First-principles data

* amorphous SiOCN with 11 at.% H (Si40O40N18C10H14 model), reaction Si-N + H2S → Si-SH + H-N of one molecule with one Si-N bond, at one 1.75 Å bond picked for a low product, with the attacked Si bonded to 2 O and 2 N, and the leaving N to 3 Si at angles of 125° and 126° to the bond: r2SCAN+rVV10 (remark: this method missed its lab check on reaction energies; the glass is a bond-switching model) free energy of reaction (each gas at 1 bar, 25 °C) -0.12 eV, free energy of reaction (each gas at 1 bar, 400 °C) 0.50 eV, free energy of reaction (each gas at 1 bar, 900 °C) 1.27 eV
* amorphous phase of InGaZnO4, reaction Zn-O + CH3OH → Zn-OCH3 + H-O of one molecule with one Zn-O bond, at one 1.95 Å bond picked as typical, with the attacked Zn bonded to 4 O, and the leaving O to 2 Zn and 2 In at angles of 93°, 93° and 127° to the bond: r2SCAN+rVV10 (remark: this method missed its lab check on reaction energies; a learned potential made the glass; other bonds change too; the search is unsure in glasses with a metal; the molecule falls apart with no barrier; the attacked bond doesn't fully break; includes a lasting rearrangement of the glass) free energy of reaction (each gas at 1 bar, 25 °C) 3.09 eV, free energy of reaction (each gas at 1 bar, 400 °C) 3.85 eV, free energy of reaction (each gas at 1 bar, 900 °C) 4.83 eV